DFT results

At the r2SCAN+rVV10 level, SnPtS2Se2 (space group C2/m) shows a theoretical band gap E_g of 0.4 eV.

At the PBE level, TiWAl6 (space group C2/m) shows a N(E) within ~0.4 eV of E_F of 0.306 states/eV per atom.

According to HSE06, CaBe2As2 (space group P-3m1) has a theoretical minimum vertical band gap of 2.152 eV.

According to PBEsol, the (010) surface of TiPdSi2 (space group P2_1/m, monoclinic) (3.5-Å-thick slab) has a N(E) within ~0.2 eV of E_F of 0.831 states/eV per atom.

At the r2SCAN level, Ti_Zr (site 2 of 2) in ordered Hf0.5Zr0.5H2 (space group Imma, orthorhombic) (site fraction 1/4) shows a lattice parameter a of 6.410 Å, a lattice parameter b of 10.12 Å, a c-axis lattice parameter of 6.415 Å, an average of the 8 shortest interatomic distances from the doping site of 1.980 Å and a volume change per atom of -2.644 %.

According to optB88-vdW, Mo2VReS8 (space group Pmm2, orthorhombic) has a N(E) within ~0.4 eV of E_F of 0.442 states/eV per atom.

According to PBE, the (001) surface of rock-salt PbS (8.9-Å-thick slab) has an ionization potential of 4.4 eV. In the lab, PbS (Fm-3m) shows an ionisation energy of 5 eV (photoemission threshold).

At the PBE level, Si_Al in ordered AlP0.5Sb0.5 (space group P-4m2, tetragonal) (site fraction 1/16) (remark: doubtful: the moment doesn't fit the electron count, so bands are partly filled on this k-mesh) shows a net μ_spin per cell of 0.703 μ_B and a largest local magnetic moment (spin contribution) of 0.072 μ_B.

At the PBEsol level, the (001) surface of NbGe2 (space group I4/mmm) (17.0 Å film) shows a surface energy σ of 1.4 J m⁻².

At the PBEsol level, the (100) surface of Au5CuSn6 (space group C2/m, monoclinic) (6.6-Å-thick slab) shows a theoretical band gap E_g of 0.0 eV.

At the PBEsol level, V_Mg⁰ (site 1 of 3) in Mg5ZnO6 (space group Cmmm, orthorhombic) (supercell size: 24 atoms) shows an average outward displacement of the defect's nearest neighbors of 0.124 Å and a largest host-atom relaxation distance of 0.229 Å.

At the PBE level, Ba2NaAgCu2O4 (space group P-1, triclinic) (remark: doubtful: the cell and its end members may not have kept one structure) shows a ΔH_mix relative to BaAgCuO2 (C2/c) and BaNaCuO2 (C2/c) of -17.95 meV atom⁻¹.

According to LAK, Al2In3GaN6 (space group Cm) (remark: doubtful: it includes the strain energy of another functional's geometry) has a ΔH_mix relative to Al5GaN6 (P31m) and In5GaN6 (P31m) of 32.75 meV atom⁻¹.

According to PBE, V_Zn⁰ (site 2 of 3) in CdZn5O6 (space group Pmm2, orthorhombic) (supercell size: 24 atoms) (remark: doubtful: the moment doesn't fit the electron count, so bands are partly filled on this k-mesh) has a theoretical widest DOS gap near the Fermi level E_F of 0.457 eV and a theoretical E_LUMO − E_HOMO of 0.000 eV.

According to PBE, V_Zr⁰ in ordered Zr0.5Ti0.5Si (space group Pmc2_1, orthorhombic) (32-atom simulation cell, with respect to the elemental phases) has an E_form of 3.5 eV.

At the vdW-DF level, the (110) surface of LiFe2ZnAs2 (space group Pmma, orthorhombic) (3.8-Å-thick slab) (remark: doubtful) shows a N(E) within ~0.2 eV of E_F of 1.052 states/eV per atom.

At the PBE level, a (0001) film of MgTiO3 (about 9 Å thick, with Si for the outermost Ti) shows a mean NN distance of 1.801 Å, a thickness d from the bottommost to the topmost atom of 6.998 Å and a first-neighbor distance from a substitutional site to the film's host atoms of 1.585 Å.

At the HSE06 level, a nanosheet of GeBiSbTe4 (space group R3m, rhombohedral) (2 monolayers) (remark: doubtful) shows a work function Φ of 4.1 eV.

According to r2SCAN, the (100) surface of Lu2Pd2In (space group P4/mbm, tetragonal) (11.4-Å-thick slab) has a surface energy σ of 1.4 J m⁻².

At the vdW-DF-cx level, the (100) surface of ordered W0.5Mo0.5 (space group Cmmm, orthorhombic) (11.0-Å-thick slab) (remark: doubtful: it includes the strain energy of another functional's geometry) shows a surface energy σ of 4.2 J m⁻².

At the PBE level, the (110) surface of V2CN (space group P4/mmm, tetragonal) (8.3-Å-thick slab) shows a mean NN distance of 2.002 Å, a film thickness measured between the outermost atomic centers of 6.436 Å and a separation of the closest pair of atoms of 1.945 Å.

According to PBEsol, a thin film exposing the (010) face of PtSi (about 7 Å thick, with cobalt in place of the outermost platinum) has a work function Φ of 4.8 eV.

According to PBEsol, SrPbHfTiO6 (space group Pmmm) has a theoretical density of 7.993 g/cm^3, a mean NN distance of 2.137 Å, a lattice parameter a of 4.026 Å, a lattice parameter b of 5.629 Å, a c-axis lattice parameter of 5.658 Å and an average distance from Sr to its 12 nearest neighbors of 2.818 Å.

At the PET-OMat-S+D3(BJ) (machine-learned potential) level, Bi2SbAsSe3Te3 (space group Pm) shows an arithmetic mean of the Voigt and Reuss shear moduli of 19.72 GPa, a Young's modulus E in the Hill approximation of 50.55 GPa, a Γ-point frequency of the computational cell's topmost phonon branch of 201.0 cm⁻¹ and a ΔH_mix relative to Bi2Sb2Se3Te3 (Cm) and Bi2As2Se3Te3 (Cm) of 1.598 meV atom⁻¹.